{"formula": "Sr2YLuAg2Se6", "sg": "Cm, #8", "xc": "PET-MAD-S 1.6 (machine-learned potential)", "isotropic aggregate VS [km s⁻¹]": 2.053, "elastic Debye temperature θD [K]": 230.3}
{"formula": "KFePb2O6", "sg": "R3", "xc": "DFT (PBEsol)", "remark": "not the ground state", "isotropic aggregate VS [km s⁻¹]": 2.033, "elastic Debye temperature θD [K]": 280.2}
{"formula": "BeAg2SnTeSe3", "sg": "P1, #1", "xc": "MACE-MPA-0 (machine-learned potential)", "isotropic aggregate VS [km s⁻¹]": 1.648, "elastic Debye temperature θD [K]": 185.3}
{"formula": "Na2LiInBr2Cl4", "sg": "P1, #1", "xc": "DFT (PBEsol)", "isotropic aggregate VS [km s⁻¹]": 1.601, "elastic Debye temperature θD [K]": 178.2}
{"formula": "PbCd3Se2Te2", "sg": "Amm2, #38", "xc": "DFT (PBEsol)", "isotropic aggregate VS [km s⁻¹]": 1.432, "elastic Debye temperature θD [K]": 151.7}
{"formula": "Cd3PBr2Cl", "sg": "Pm", "xc": "r2SCAN meta-GGA", "isotropic aggregate VS [km s⁻¹]": 1.239, "elastic Debye temperature θD [K]": 129.2}
{"formula": "In2AlPSb2", "sg": "Cm, #8", "xc": "DFT (PBEsol)", "isotropic aggregate VS [km s⁻¹]": 2.310, "elastic Debye temperature θD [K]": 248.7}
{"formula": "Rb4K4SeS3", "sg": "Pm", "xc": "MACE-MPA-0 (machine-learned potential)", "isotropic aggregate VS [km s⁻¹]": 1.847, "elastic Debye temperature θD [K]": 189.0}
{"formula": "BaAu2SnO2Se2", "sg": "C2, #5", "xc": "DFT (PBEsol)", "isotropic aggregate VS [km s⁻¹]": 0.887, "elastic Debye temperature θD [K]": 101.1}
{"formula": "Tl3SCl", "sg": "C2/m, #12", "xc": "rVV10", "isotropic aggregate VS [km s⁻¹]": 0.931, "elastic Debye temperature θD [K]": 99.29}
{"formula": "Li2SiSSe2", "sg": "Cmc2_1, #36", "xc": "DFT (PBEsol)", "isotropic aggregate VS [km s⁻¹]": 2.025, "elastic Debye temperature θD [K]": 243.9}
{"formula": "CaHP", "sg": "Pnma, #62", "xc": "DFT (PBEsol)", "isotropic aggregate VS [km s⁻¹]": 3.539, "elastic Debye temperature θD [K]": 454.8}
{"formula": "ScAsS3Se", "sg": "P1, #1", "xc": "DFT (PBEsol)", "isotropic aggregate VS [km s⁻¹]": 2.131, "elastic Debye temperature θD [K]": 245.3}
{"formula": "Cs2Cu2Cl2IBr", "sg": "Amm2, #38", "xc": "DFT (PBEsol)", "isotropic aggregate VS [km s⁻¹]": 1.372, "elastic Debye temperature θD [K]": 146.3}
{"formula": "Zn4S2SeTe", "sg": "Pm, #6", "xc": "DFT (PBEsol)", "isotropic aggregate VS [km s⁻¹]": 2.401, "elastic Debye temperature θD [K]": 285.3}
{"formula": "Li2In2TeSe3", "sg": "C2, #5", "xc": "DFT (PBEsol)", "isotropic aggregate VS [km s⁻¹]": 1.655, "elastic Debye temperature θD [K]": 183.2}
{"formula": "Cd2Hg4TeS3Se2", "sg": "P1, #1", "xc": "Stillinger-Weber (force field)", "isotropic aggregate VS [km s⁻¹]": 1.838, "elastic Debye temperature θD [K]": 203.4}
{"formula": "GaAlN2", "sg": "P3m1, #156", "xc": "DFT (PBEsol)", "isotropic aggregate VS [km s⁻¹]": 4.868, "elastic Debye temperature θD [K]": 725.5}
{"formula": "CaY2Pt2Au", "sg": "I4mm, #107", "xc": "HSE06 hybrid DFT", "isotropic aggregate VS [km s⁻¹]": 1.824, "elastic Debye temperature θD [K]": 216.6}
{"formula": "LaPdMnGe2", "sg": "I-4m2, #119", "xc": "HSE06 hybrid DFT", "isotropic aggregate VS [km s⁻¹]": 2.750, "elastic Debye temperature θD [K]": 336.5}
{"formula": "Ag3In2I5", "sg": "C2/m, #12", "xc": "DFT (PBEsol)", "isotropic aggregate VS [km s⁻¹]": 1.163, "elastic Debye temperature θD [K]": 124.5}
{"formula": "Ca2CuAuZn4Sn2", "sg": "Amm2, #38", "xc": "PET-OMAD-S (machine-learned potential)", "isotropic aggregate VS [km s⁻¹]": 1.654, "elastic Debye temperature θD [K]": 204.1}
{"formula": "Mg3GeC2N6", "sg": "C2/m, #12", "xc": "DFT-LDA", "isotropic aggregate VS [km s⁻¹]": 3.077, "elastic Debye temperature θD [K]": 460.1}
{"formula": "Y4Sc2WO12", "sg": "P1, #1", "xc": "PET-MAD-S 1.6 (machine-learned potential)", "isotropic aggregate VS [km s⁻¹]": 3.532, "elastic Debye temperature θD [K]": 501.8}
{"formula": "CuHg2GaSe2S2", "sg": "P1, #1", "xc": "DFT (PBEsol)", "isotropic aggregate VS [km s⁻¹]": 1.812, "elastic Debye temperature θD [K]": 212.9}
{"formula": "RbKCaPbO4", "sg": "P2/m, #10", "xc": "SevenNet-l3i5 (machine-learned potential)", "isotropic aggregate VS [km s⁻¹]": 2.573, "elastic Debye temperature θD [K]": 331.1}
{"formula": "Cd6Te3S2Se", "sg": "Cm, #8", "xc": "SevenNet-0 (machine-learned potential)", "isotropic aggregate VS [km s⁻¹]": 1.394, "elastic Debye temperature θD [K]": 148.1}
{"formula": "FrRbCuAgTe2", "sg": "C2/m, #12", "xc": "PET-MAD-S 1.6 (machine-learned potential)", "isotropic aggregate VS [km s⁻¹]": 1.559, "elastic Debye temperature θD [K]": 158.0}
{"formula": "Pt4AgTiCu4", "sg": "Pmmm, #47", "xc": "MACE-MPA-0 (machine-learned potential)", "isotropic aggregate VS [km s⁻¹]": 2.107, "elastic Debye temperature θD [K]": 289.2}
{"formula": "Zn4SSe2Te", "sg": "Amm2, #38", "xc": "BEEF-vdW", "isotropic aggregate VS [km s⁻¹]": 2.297, "elastic Debye temperature θD [K]": 262.1}
{"formula": "Be2Ge2P3As", "sg": "C2, #5", "xc": "DFT (PBEsol)", "isotropic aggregate VS [km s⁻¹]": 4.017, "elastic Debye temperature θD [K]": 506.2}
{"formula": "Li2SOH2", "sg": "Pmn2_1, #31", "xc": "MACE-MPA-0 (machine-learned potential)", "isotropic aggregate VS [km s⁻¹]": 3.230, "elastic Debye temperature θD [K]": 469.6}